Computed values

LiAl3In2S4Se4 in P-4, No. 81 was studied in MS2 (remark: doubtful: it includes the strain energy of another functional's geometry), where its energy of mixing from LiIn5S4Se4 and LiAl5S4Se4 in the P-42m structure equals 2.329 meV/atom.